A Ga atom (bonded to 4 O; 3.67 Å from the defect) at interstitial H (charge -1; as a hydroxyl; nearest metals Ga at 2.4 Å, In at 2.6 Å, In at 2.6 Å, Zn at 3.0 Å and Ga at 3.2 Å) in a-InGaZnO4 (cooling rate 270 K/ps) was studied in HSE06 on r2SCAN geometries (remark: such values missed their lab check; a learned potential made the glass; it may ionize in a larger cell; metals trap two of the electrons, and in HSE06 such forms are almost never as stable as charge +1; includes a lasting rearrangement of the glass), where its gallium-71 quadrupolar coupling C_Q equals -10.9 MHz.